DFT results

formula; symmetry; system; theory; result
In₂Se₅; P2₁/m; -; r2SCAN+rVV10; "calculated density 5.19 g/cc; energy above the convex hull of competing phases 50 meV per atom; E_coh per atom 3.12 eV/atom"
Pt₈Al; C2/m; -; r2SCAN meta-GGA; "calculated density 19.46 g/cc; energy above the convex hull of competing phases 9 meV per atom; E_coh per atom 5.76 eV/atom; total density of states (TDOS) at E_F 1.06 per eV per atom"
Cu₂HgSiSe₃S; Cm; -; r2SCAN meta-GGA; "calculated density 5.99 g/cc; energy above the convex hull of competing phases 11 meV per atom; E_coh per atom 3.32 eV/atom"
BaRuO₄; I4₁/a; -; r2SCAN meta-GGA; "calculated density 5.01 g/cc; energy above the convex hull of competing phases 8 meV per atom; E_coh per atom 5.09 eV/atom"
Li2Ag8Pb5Mg5S20; C2; -; r2SCAN+rVV10; "calculated density 4.65 g/cc; energy above the convex hull of competing phases 125 meV per atom; E_coh per atom 3.49 eV/atom"
CsRbSi2; C2/c; -; r2SCAN+rVV10; "calculated density 3.15 g/cc; energy above the convex hull of competing phases 12 meV per atom; E_coh per atom 2.96 eV/atom"
Hf₃Ge₇TcSiF₃₂; Pm; -; r2SCAN+rVV10; "calculated density 4.59 g/cc; energy above the convex hull of competing phases 118 meV per atom; E_coh per atom 4.90 eV/atom"
Ca₃La₃Os₂O₁₂; P1; -; r2SCAN meta-GGA; "calculated density 6.79 g/cc; energy above the convex hull of competing phases 25 meV per atom; E_coh per atom 6.21 eV/atom"
Zr₃GaBiN₂; Imm2; -; r2SCAN meta-GGA; "calculated density 8.26 g/cc; E_coh per atom 5.70 eV/atom; total density of states (TDOS) at E_F 0.263 per eV per atom"
CaAsOF₅; P1; -; r2SCAN meta-GGA; "calculated density 3.46 g/cc; energy above the convex hull of competing phases 78 meV per atom; E_coh per atom 4.30 eV/atom"
NbCuAg; P4/nmm; -; r2SCAN meta-GGA; "calculated density 9.32 g/cc; E_coh per atom 4.32 eV/atom; total density of states (TDOS) at E_F 0.39 per eV per atom"
NaMgSc₈N₉; R3m; spin polarisation off; r2SCAN meta-GGA; "calculated density 3.75 g/cc; E_coh per atom 5.93 eV/atom; total density of states (TDOS) at E_F 0.169 per eV per atom"